With CCSD(T)//PBE0-D3(BJ), we obtain for the gas-phase reaction TaF4(NMe2) → TaF4 + NMe2 (remark: not checked against measurements) a bond dissociation enthalpy (BDE) at 298 K of 369.1 kJ/mol.
Calculations on the gas-phase reaction CoCp(CO)2 + Si(NH2)4 → Co(NHSi(NH2)3)(CO)2 + CpH (second reactant: a molecular model of an amino group; surface modeled: silicon nitride) with ωB97M-V//ωB97X-D3(BJ) (remark: not checked against measurements; another of the model's groups binds in the highest saddle, which may lie too low) yield an activation enthalpy ΔH‡ at 298 K for the triplet pathway from isolated reactants of 128.0 kJ/mol.
With r2SCAN+rVV10, we obtain for the short-circuited Pt/PbTiO$_{3}$/Pt heterostructure (tetragonal P4mm film, all layers (001)-oriented) (17 cation planes thick, ending in TiO2, fcc Pt strained to fit the film, abrupt single-domain model, with Hf in place of all the outermost cations at its top interface, polarized away from the top interface) (remark: not checked against measurements) a normal component of the electric field within the film (negative if directed against the polarisation) of -0.1 MV/cm.
Calculations on the reaction HfCp(NMe2)3 → Hf(C5H5)(NMe2)2* + NMe2* (HfCp(NMe2)3 = (cyclopentadienyl)tris(dimethylamido)hafnium) at a full inhibitor layer of ethanol (bound by EtOH → C2H5O* + ½ H2; 5.7 per nm²), less one molecule per cell, on clean Ru(0001) (A = 1.57 nm², P = 10 Pa) with transition-state theory on rev-vdW-DF2//r2SCAN+rVV10 (remark: not checked against measurements; a product has no bond to the surface, and might desorb; an unconfirmed saddle; the inhibitors move aside, over an unknown barrier; with estimated vibrations) yield a lg(r$_{net}$ / s⁻¹) per site, competing pathways excluded, T = 150 °C of -18.5, a lg(r$_{net}$ / s⁻¹) per site, competing pathways excluded, T = 250 °C of -16.3 and a lg(r$_{net}$ / s⁻¹) per site, competing pathways excluded, T = 350 °C of -14.8.
With r²SCAN, we obtain for slip by 1/2[1$\bar{1}$1] on the (110) plane in MoSi$_{2}$ (No. 139) (2.20 Å between the planes across the cut, 3% out-of-plane compressive strain, constant-stress enthalpy including the work done against the normal load) a magnitude of the slip displacement vector of 4.518 Å.
Calculations on polar orthorhombic Hf$_{0.5}$Zr$_{0.5}$O$_{2}$ (space group Pca2_1) with 3.12% of the cations replaced by Sc and 3.12% by Ta (σ = 0, one Hf$_{15}$Zr$_{15}$ScTaO$_{64}$ SQS supercell, coherent polarization reversal with polar/spacer layer exchange) with r2SCAN+rVV10 (remark: this method missed its lab check; another path to the same state is lower; real films switch at far lower fields) yield an intrinsic switching field from the maximum slope of the energy path, forward of 15.6 MV/cm and a homogeneous-switching coercive field from the path's steepest slope, backward of 16.1 MV/cm.
Calculations on antisite disorder in Al6Re (Cmcm) (long-range order parameter 0.00, where 1 is ordered and 0 random) with r2SCAN on PBEsol geometries (remark: the perfect host distorts too; the lattice partly rebuilt itself on relaxing; a cell changed shape, which a film might not allow; not fully relaxed) yield a N(E$_{F}$) of 0.35 states/(eV atom) and a ΔE per atom with respect to the ideal crystal of 0.179 eV atom⁻¹.
With PBE0-D3(BJ)//ωB97X-D3(BJ), we obtain for the gas-phase dissociative ionization e⁻ + TeO2F2 → TeOF2⁺ + O + 2 e⁻ (remark: not checked against measurements) a thermochemical reaction threshold ΔE(0 K) of 12.70 eV.
With r2SCAN+rVV10, we obtain for K single atom on pristine 1T-phase SnS$_{2}$ monolayer, free-standing (as adsorbed) (remark: this method missed its lab check) an out-of-plane distance from the center plane of the sheet of 3.80 Å.
Calculations on LaOs$_{2}$Si$_{2}$ (No. 139) with RPBE (remark: not checked against measurements) yield a Fermi surface area (both spin channels included) of 20.1 Å⁻², an average Fermi velocity of 5.28 ×10⁵ m/s and a N(E$_{F}$) of 0.493 states/(eV atom).
Calculations on interstitial O at the Si-terminated NiSi$_{2}$(111)/Ta-terminated WC-type TaN(0001) coincidence interface (1 solute per 0.88 nm², 7:12 surface unit cell match, twist angle 10.9°, TaN strain -1% and -1%) with RPBE (remark: the same calculation in r2SCAN missed its lab check; an idealized interface, with no sites tried inside the TaN; the conductor would break within itself first) yield a change in Griffith work of interfacial separation per solute atom (Rice-Wang, negative if embrittling), solute on the NiSi$_{2}$ fracture surface of 0.49 eV.
With r2SCAN on r2SCAN+rVV10 geometries, we obtain for a Br atom (bonded to H, and to Ir of the surface; donating an H bond to O) of intact adsorbed HBr on Ir(111) surface with a 1/4 ML (2×2) oxygen overlayer in fcc hollow sites (surface coverage 0.98 nm⁻²) (remark: at best metastable, as a reacted form is lower) a Bader charge on Br in the ground state of -0.07 e, a final-state Bader charge of Br, including the core-hole charge of 0.27 e and an increase in the adsorbate's Bader electron population with the core hole (an overestimate of the charge transfer) of 0.49.
Calculations on Y$_{Si}$ in diamond cubic Si (energetically preferred configuration in each charge state) with HSEsol yield a lowest principal value of the elastic dipole tensor for q = +1, E$_{F}$ = E$_{VBM}$ (positive = expansive) of 1.9 eV, an intermediate principal value of the elastic dipole tensor (positive = expansive) for charge state +1, Fermi level at the VBM of 5.4 eV and a largest principal value of the elastic dipole tensor in charge state +1 with the Fermi level at the VBM (positive for lattice expansion) of 10.2 eV.
With ωB97M-V//ωB97X-D3(BJ), we obtain for the gas-phase dissociative ionization e⁻ + GaH(OMe) → Ga(OMe) + H⁺ + 2 e⁻ (remark: not checked against measurements) a thermochemical reaction threshold ΔE(0 K) of 14.44 eV.
Calculations on an In atom (bonded to 6 O; 3.54 Å from the defect) at an O vacancy holding two H (charge +2; as one H on metal and a hydroxyl; the missing O was bonded to 2 In and 2 Zn; nearest metals Zn at 2.0 Å, In at 2.1 Å, In at 2.6 Å, Zn at 3.0 Å and Zn at 3.0 Å) in amorphous In-Zn oxide (In:Zn = 1:2) with HSE06 on r2SCAN geometries (remark: such values missed their lab check, which had only other elements; a learned potential made the glass) yield a C_Q (e²qQ/h) of ¹¹⁵In of 116 MHz.
With r2SCAN+rVV10, we obtain for the band of the antisymmetric Mo-F stretch of F bonded to Mo (mixed with the wag of NH2 bonded to Si; motion of the slab's own bonds; 5 modes per cell) at the reacting site before the step N-MoF5* + N2H4 → N-MoF4(NHNH2)* + HF (earlier: MoF6 binds at N-H and loses F as HF; one surface proton had also moved) on β-Si3N4(0001) with 6.0 NH2 and 6.0 NH per nm² (1.5 nm² cell) an average length of the stretching bonds of 1.901 Å and a k$_{∥}$ (Cartesian, interatomic, along the bond) of 16.9 eV/Å².